Computed values

Task: estimate the r2SCAN+rVV10 with HSE06 band edges result for Fm-3m Co2MnSn(110) on Fd-3m C(110) (remark: this method failed a lab check: a barrier's change between two metals on one substrate).
Answer: electron barrier 4.37 eV and hole barrier 0.940 eV

Task: estimate the r2SCAN+rVV10 with HSE06 band edges result for a cubic titanium nitride (100) contact to orthorhombic SrCaSi (100) (remark: this method failed a lab check: a barrier's change between two metals on one substrate).
Answer: electron barrier 0.665 eV and hole barrier 0.177 eV

Task: estimate the r2SCAN+rVV10 with HSE06 band edges result for a cubic CoGa (110) contact to M'-GdTaO4 (001), lattice match 3 (remark: this method failed a lab check: a barrier's change between two metals on one substrate; 4f levels left out).
Answer: electron barrier 1.30 eV and hole barrier 4.30 eV

Q: What does r2SCAN+rVV10 with HSE06 band edges give for a hexagonal palladium silicide (11-21) contact to cubic indium arsenide (110) (remark: this method failed a lab check: a barrier's change between two metals on one substrate)?
A: The electron barrier is -0.285 eV and the hole barrier is 0.576 eV.

Task: estimate the r2SCAN+rVV10 with HSE06 band edges result for a cubic scandium arsenide (100) contact to orthorhombic BaCu2Se2 (100) (remark: this method failed a lab check: a barrier's change between two metals on one substrate).
Answer: electron barrier 0.963 eV and hole barrier 0.726 eV

Q: What does r2SCAN+rVV10 with HSE06 band edges give for an α-Al (110) contact to rhombohedral NaInS2 (10-14) (remark: this method failed a lab check: a barrier's change between two metals on one substrate)?
A: The electron barrier is 0.183 eV and the hole barrier is 2.62 eV.

Q: What does r2SCAN+rVV10 with HSE06 band edges give for a fcc gold (100) contact to cubic silver hexafluoroantimonate (100), lattice match 3 (remark: this method failed a lab check: a barrier's change between two metals on one substrate)?
A: The electron barrier is 1.10 eV and the hole barrier is 2.24 eV.

Task: estimate the r2SCAN+rVV10 with HSE06 band edges result for a cubic niobium nitride (100) contact to tetragonal boron arsenate (100) (remark: this method failed a lab check: a barrier's change between two metals on one substrate).
Answer: electron barrier 1.59 eV and hole barrier 5.15 eV

Task: estimate the r2SCAN+rVV10 with HSE06 band edges result for a fcc cobalt (100) contact to tetragonal barium titanate (100) (remark: this method failed a lab check: a barrier's change between two metals on one substrate).
Answer: electron barrier 0.369 eV and hole barrier 2.92 eV

Q: What does r2SCAN+rVV10 with HSE06 band edges give for Fm-3m Ir(100) on Pnma CaTiO3(010) (remark: this method failed a lab check: a barrier's change between two metals on one substrate)?
A: The electron barrier is 0.790 eV and the hole barrier is 3.14 eV.

Q: What does r2SCAN+rVV10 with HSE06 band edges give for a fcc gold (110) contact to trigonal CaZn2As2 (0001) (remark: this method failed a lab check: a barrier's change between two metals on one substrate)?
A: The electron barrier is 0.766 eV and the hole barrier is 0.448 eV.

Task: estimate the r2SCAN+rVV10 with HSE06 band edges result for Rh(001) on Al2O3(11−20) (corundum structure).
Answer: electron barrier 3.64 eV

Q: What does r2SCAN+rVV10 with HSE06 band edges give for Fm-3m LaS(100) on Ia-3 Ho2O3(110) (remark: this method failed a lab check: a barrier's change between two metals on one substrate; 4f levels left out)?
A: The electron barrier is 0.776 eV and the hole barrier is 4.76 eV.

Task: estimate the r2SCAN+rVV10 with HSE06 band edges result for a fcc palladium (111) contact to tetragonal tin dioxide (101), lattice match 2 (remark: this method failed a lab check: a barrier's change between two metals on one substrate).
Answer: electron barrier 0.438 eV and hole barrier 2.41 eV

Task: estimate the r2SCAN+rVV10 with HSE06 band edges result for a CaCu5-type YCo5 (11-21) contact to cubic rubidium calcium fluoride (100) (remark: this method failed a lab check: a barrier's change between two metals on one substrate).
Answer: electron barrier 2.65 eV and hole barrier 6.07 eV

Q: What does r2SCAN+rVV10 with HSE06 band edges give for a fcc palladium (100) contact to tetragonal lithium hydroxide (001) (remark: this method failed a lab check: a barrier's change between two metals on one substrate)?
A: The electron barrier is 2.87 eV and the hole barrier is 3.32 eV.